Mo diffusion along the (10-12)[1-210] symmetric tilt grain boundary in hcp Ru
functional: DFT-PBEsol
remark: the same calculation in r2SCAN missed its lab check
energy of the segregated solute minus that at its most stable site in bulk Ru: -0.29 eV

(101) surface of α-cristobalite SiO2 with 4.9 Q³ silanols/nm², band of the Si-O stretch of OH bonded to Ir and Si (one mode per cell) at the reacting site after the step O-H* + Ir(EtCp)(cod) → O-Ir(cod)* + EtCpH (cod = 1,5-cyclooctadiene), simulation cell of 1.6 nm²
functional: DFT-PBEsol
remark: not checked against measurements; another conformer than in r2SCAN+rVV10; the product may have lower forms; rough, from few k-points
I_IR per cell (in-plane, x + y): 250 km/mol

InGaZnO4 (amorphous, quench rate = 3 K/ps), O atom (of those within 4 Å) whose 1s level changes most at an O vacancy (charge +2)
functional: LAK with a full core hole on r2SCAN geometries
remark: such values missed their lab check; a learned potential made the glass; some sites aren't minima in HSE06; some sites include a lasting rearrangement of the glass
site-averaged O K-edge XANES onset energy (3 sites with 3 In nearest neighbors, 0.25 Mb cross-section criterion, 1 eV broadening, energy scale aligned with the measured ZnO peak): 530.57 eV
onset energy E_onset of the O K absorption edge at 0.25 Mb (average of the 3 sites with a first coordination shell of 1 In, 2 Ga and 1 Zn, 1 eV broadening, calibrated against the measured ZnO peak): 532.20 eV
onset energy E_onset of the O K absorption edge at 0.25 Mb (average of the 4 sites with a first coordination shell of 1 In, 1 Ga and 1 Zn, 1 eV broadening, calibrated against the measured ZnO peak): 531.67 eV
onset energy E_onset of the O K absorption edge at 0.25 Mb (average of the 4 sites with a first coordination shell of 1 In, 1 Ga and 2 Zn, 1 eV broadening, calibrated against the measured ZnO peak): 531.95 eV
O K-edge XAS centroid (528–548 eV, 1 eV broadening, calibrated to the measured ZnO peak, averaged over 38 sites): 538.45 eV
O K-edge absorption centroid (528–548 eV, 1 eV broadening, calibrated to the measured ZnO peak, minimum over 38 sites): 537.76 eV

parallel bilayer of CdI2-type ZnBr2 on PtSe2 in AbC AbC stacking, atomic planes listed from the bottom, A/B/C for anions, layers strained to share one in-plane unit cell
functional: rev-vdW-DF2
remark: not checked against measurements; sensitive to the choice of valence shells
interlayer distance between facing atomic planes: 3.127 Å

gas-phase reaction Sc(CH3O)2Br + CH3OH → Sc(CH3O)3 + HBr
functional: collision-limit rate theory on CCSD(T)//ωB97X-D3(BJ)
remark: the same calculation in ωB97M-V missed its lab check on rates; no saddle was found, and the real rate may be far lower
log10 of an upper bound on the high-pressure-limit rate coefficient in cm³ molecule⁻¹ s⁻¹ at 100 °C: -16.4
log10 of an upper bound on the high-pressure-limit rate coefficient in cm³ molecule⁻¹ s⁻¹ at 200 °C: -15.0
log10 of an upper bound on the high-pressure-limit rate coefficient in cm³ molecule⁻¹ s⁻¹ at 300 °C: -14.1
log10 of an upper bound on the high-pressure-limit rate coefficient in cm³ molecule⁻¹ s⁻¹ at 400 °C: -13.5

stepped Ir(211) slab with one Sc-for-Ir substitution in its topmost atomic plane
functional: RPBE on rescaled rev-vdW-DF2 geometries
remark: the same calculation in rev-vdW-DF2 missed its lab check on pure metals; run without spin, though it may be magnetic
E_f(Sc_Ir) with respect to solid Sc and Ir: -2.90 eV
segregation energy E_seg with respect to the same type of site at a depth of 4.6 Å (negative if this site is favoured): -1.12 eV

Br-for-OH exchanged GaN(10-10) at 1.0 per nm², with one OH on each top Ga and one H on each top N before the exchange, cell area 0.99 nm²
functional: r2SCAN+rVV10
mean net atomic charge (Bader) of added Br with 1 Ga neighbors: -0.57 e
mean Br-Ga bond length for added Br bonded to 1 Ga: 2.344 Å

substitutional zinc (Zn_Hf) near the interface in an amorphous HfO2-on-In3GaZn2O8 stack, both layers amorphous, site in the amorphous HfO2 film, 0.9 Å off interface 2, CN = 8 (O)
functional: DFT-HSE06
remark: one site in one model
net spin moment of the cell at charge -2: 0.00 μ_B
Zn–O bond length, the shortest bond of the Zn atom, in charge state -2: 1.975 Å
IAO atomic charge of Zn for the defect in charge state -2: 1.52 e

monoclinic hafnium oxide, Ti on the Hf site complexed with a Li interstitial (Ti_Hf–Li_i), charge -1, spin 1, about C1 symmetry, nucleus: Ti with 7 O at 2.09 to 2.38 Å and 1 Li at 2.31 Å, part of the defect and with the most spin
functional: r2SCAN on HSE06 geometries
remark: not checked against measurements; the sign means little, as η is near 1
quadrupole coupling constant eQV_zz/h for titanium-47: 21.5 MHz

amorphous In-Ga oxide (In:Ga = 1:5), Ga atom (bonded to 4 O; 3.91 Å from the defect) (the higher in coupling of 2 such) at an O vacancy (charge +2; the missing O was bonded to 3 Ga; nearest metals Ga at 1.9 Å, Ga at 1.9 Å, Ga at 2.0 Å, Ga at 3.5 Å and Ga at 3.6 Å)
functional: LAK on r2SCAN geometries
remark: such values missed their lab check; a learned potential made the glass; the sign means little, as η is near 1
NQCC C_Q for Ga-71: -13.7 MHz

gas-phase ligand exchange Cu(P(CH3)3)(acac) + Si2H6 → CuH(P(CH3)3) + CH3C(O)CHC(CH3)OSiH2SiH3, acac: acetylacetonate
functional: ωB97M-V//ωB97X-D3(BJ)
remark: not checked against measurements
enthalpy of reaction at 298 K: 82.7 kJ mol⁻¹
Gibbs free energy of reaction at 100 °C and 1 bar: 81.8 kJ mol⁻¹
Gibbs free energy of reaction at 200 °C and 1 bar: 81.0 kJ mol⁻¹
Gibbs free energy of reaction at 300 °C and 1 bar: 80.2 kJ mol⁻¹
Gibbs free energy of reaction at 400 °C and 1 bar: 79.2 kJ mol⁻¹

amorphous In-Ga-Zn-O (In:Ga:Zn = 2:1:2), O atom (bonded to 2 In and 2 Zn at 1.89 to 2.15 Å), quenched, defect-free, sample ID 6
functional: HSE06 on r2SCAN geometries
remark: such values missed their lab check; a learned potential made the glass
¹⁷O quadrupole coupling constant (C_Q): 2.42 MHz

individual Nb atom on a free-standing 1H-MoSe2 membrane with a hole of one Mo atom and the six Se atoms bonded to it
functional: HSE06+rVV10 on r2SCAN+rVV10 geometries
remark: the same calculation in r2SCAN+rVV10 missed its lab check; includes a lasting relaxation of the sheet; the empty opening is metastable
adsorption energy at the most stable site, relative to the isolated atom (positive = bound): 7.87 eV
saddle-point energy for permeation relative to the free atom: -7.13 eV
energy of the lowest-energy site referenced to the adatom on the pristine sheet: -5.60 eV
transition-state energy for passing through the sheet, relative to an adatom on the pristine sheet: -4.86 eV

isolated Mo adatom on Al(111) with 25% Mg in the top layer
functional: DFT-PBEsol
remark: not checked against measurements; the adatom is metastable, as it's lower once it enters or rearranges the surface; functionals disagree on its spin; the added element's arrangement is assumed
adatom migration barrier for hopping in the most favourable direction: 0.640 eV
exchange diffusion barrier with a surface atom: 0.431 eV

H interstitial in an amorphous In-Hf mixed oxide (In:Hf = 5:1 by moles of metal), realization no. 3 of the 155-atom cell
functional: DFT-r2SCAN
remark: a learned potential made the glass; not checked against measurements
mean relative energy of all O-site configurations vs. the lowest-energy structure found, charge +1: 0.72 eV
σ_E over all O sites, q = +1: 0.33 eV

polar orthorhombic (Pca21) Hf0.25Zr0.75O2 with Mg on 6.25% of the cation sites and compensating vacancies on 3.12% of the O sites, stress-free, one SQS (Zr23Hf7Mg2O62), homogeneous switching, polar layers become spacers and spacers become polar
functional: HSE06 on r2SCAN+rVV10 geometries
remark: not checked against measurements
ΔE_sw (switching barrier): 46.1 meV per formula unit

wurtzite ZnO in P63mc, Cu on Zn's site next to Na on Zn's site, charge -1, spin 1/2, about Cs symmetry, nucleus: Na with 4 O at 2.18 to 2.22 Å, part of the defect, 3.11 Å from the atom with the most spin
functional: DD-PBE0 on HSE06 geometries
C_Q(²³Na): -0.40 MHz
atomic spin population (Voronoi partitioning): 0.001 electrons

the aqueous oxidation of the Ge-Ge bond of Ge(GeH3)(OH)F-GeH3 (a cluster model of germanium) by H2O2, 3 further explicit waters, etchant at 1 mol/L, multistep oxidation
functional: ωB97M-V/SMD//B3LYP-D4
remark: this method missed its lab check; ωB97M-V's barriers for Ge and SiGe are far above those from measured etch rates
Gibbs free energy barrier at 25 °C (largest rise from the reactants or any preceding minimum): 119.1 kJ mol⁻¹
log10 of the per-bond transition state theory rate in s⁻¹ at 25 °C in 1 M etchant: -8.1
log_10 of the per-bond second-order Eyring rate constant (M⁻¹ s⁻¹) at 25 °C in the dilute limit: -8.1

decomposition of SiH2I2* into SiHI2* and H* over Si-terminated C54 TiSi2(111) with CH3 preadsorbed at 10.3 × 10¹⁴ cm⁻², A = 1.36 nm²
functional: harmonic transition-state theory on RPBE//rev-vdW-DF2
remark: the layer has a lower arrangement that the search missed; the surface itself rearranges; counts from the reactant's rearranged layer; may include a further rebuilding of the surface; the barrier may be too low, as DFT didn't follow the whole path
log10 of the probability of reaction per impinging gas molecule at 300 °C, provided the layer does not block it: -23.0

hydroxylated anatase TiO2(001) surface (4.7 terminal OH/nm²), surface O atom (bonded to 2 Ti, and to Hf of the adsorbate; 1.3 Å below the adsorbate-free surface's top heavy atom; one of 2 alike) beside intact adsorbed HfBr4, surface coverage 0.78 nm⁻²
functional: PBEsol ΔSCF on r2SCAN+rVV10 geometries
remark: its lab check passed, but had no case like this; the real surface's full reconstruction is left out
BE(O 1s) relative to E_vac of the surface prior to adsorption (single-line experimental calibration): 535.52 eV
O 1s binding energy shift relative to the substrate peak: -0.16 eV

w-aluminum nitride, O on the N site complexed with Ti on the Al site (O_N–Ti_Al), charge +1, spin 1/2, about Cs symmetry, nucleus: Ti with 3 N at 1.94 to 2.07 Å and 1 O at 2.10 Å, part of the defect and with the most spin
functional: r2SCAN on HSE06 geometries
remark: transition-metal guests' couplings missed their lab check; the orbital term is left out, and may be large; in a test radical the isotropic part was over 25% off the all-electron value
dipolar hyperfine constant T for ⁴⁷Ti (A∥ = a_iso + 2T): 14.7 MHz

crystalline V(C5H5)2F, P2/c phase, molecular solid, 4 formula units in each primitive cell
functional: r2SCAN-D4//rev-vdW-DF2
remark: the same calculation in rev-vdW-DF2 missed its lab check on differences between like compounds
electronic sublimation energy (no vibrational corrections): 100.0 kJ mol⁻¹
molar enthalpy of sublimation at T = 298 K: 93.5 kJ mol⁻¹
dispersion component (D4) of the static energy of sublimation: 45.3 kJ mol⁻¹

γ-InSe (R3m) with P on 3.12% of the Se sites (5.3×10²⁰ cm⁻³), bulk layered crystal, periodic array of neutral dopants, site beside 3 In (in its layer's lower half, along z), at the undoped r2SCAN+rVV10 lattice, site symmetry 3m, no spin-orbit coupling
functional: TASK on r2SCAN+rVV10 geometries
remark: not checked against measurements
computed E_C − E_V of the undoped host: 1.483 eV

zinc-blende ZnS(110), with one H2S for each top Zn, a third of them split into SH and H, F atom (in F5W; bonded to W; F-W 1.86 Å; one of 4 alike) of the adsorbed product of the step S-H* + WF6 → S-WF5* + HF, coverage 0.82 per nm²
functional: PBEsol ΔSCF on r2SCAN+rVV10 geometries
remark: not checked against measurements; the surface is metastable, as it has a lower form; the product may have lower forms; less sure, as electrons probably drifted into a level that the hole pulls down
F 1s binding energy minus that of F bonded to W in gaseous WF6: -3.39 eV